First-principles data

BEEF-vdW on rev-vdW-DF2 geometries gives an ordered monolayer of the alkyne C10H18 (R-C≡CH → RCC* + ½ H2, R = octyl) on clean Ni(111) (1-molecule cell, 4.81 molecules/nm²) (remark: not checked against measurements; uncertain by about 0.2 μB) an adsorption-induced change in the spin magnetic moment of the ferromagnetic slab of -1.1 μB per molecule.